Simulation summary

compound & symmetry & case & theory & computed band gap [eV] \\
\hline
Y₂S₂Se & Immm, #71 & shear strain of +4.5% between the [010] and [100] directions & DD-r2SCANH & 3.12 \\
LaTeO & I4/mmm & - & PBEsol & 0.28 \\
Cd6ZnSe3Te4 & R3m & - & HSEsol & 1.01 \\
CsNaLiSb & R3m, #160 & - & r2SCAN+D3(BJ) & 0.53 \\